HfNbV4 (F-43m)
functional: GGA-PBEsol
V/N: 15 A^3/atom

HgGa2Se4 (P-42m)
functional: GGA-PBEsol
calculated band gap Eg: 0.7 eV
experiment: HgGa2Se4 (defect chalcopyrite, I-4): band gap = 1.95 eV (298 K)

O8 Sn3 Ti1 (#21)
functional: PET-OMat-S+D3(BJ) (machine-learned potential)
energy of mixing ΔE_mix (reference states: TiO2 and SnO2, both in space group I41/amd): 22.40 meV atom⁻¹

TaNbW2BC (P1)
functional: PET-OMat-S (machine-learned potential)
V/N: 14 A^3/atom

Al1 Cl4 Cu1 (#5)
functional: r²SCAN
⟨ε∞⟩: 2.878
direction-averaged n(0): 1.696

Bi1 Ga1 O3 (#8)
functional: r²SCAN
smallest first-neighbour distance of oxygen: 1.825 angstrom
distance from O to its farthest first-shell neighbor: 1.985 angstrom

YTiCu2 (P4/mmm)
functional: PBEsol+SOC
calculated band gap Eg: 0.0 eV

In2SiS (R-3m)
functional: WC
calculated band gap Eg: 0.0 eV

La2Cu2GeSi (P4mm), on the lattice of La2Ru2GeSi
functional: r²SCAN
bulk resistivity at room temperature: 57 micro-ohm cm

Hf3 O8 Sn1 (#121), +2.4% (001) biaxial strain
functional: GGA-PBEsol
frequency of the lowest Γ-point optical mode (negative values denote imaginary frequencies): 45.50 1/cm
⟨ε∞⟩: 5.228
direction-averaged n(0): 2.286
birefringence Δn (ne − no): -0.134

C3 Mg1 N6 Zn2 (#12)
functional: GGA-PBEsol
ΔHf: -0.2 eV per atom

Al4 Ir1 Pd1 (#12)
functional: MS0
ΔHf: -0.7 eV per atom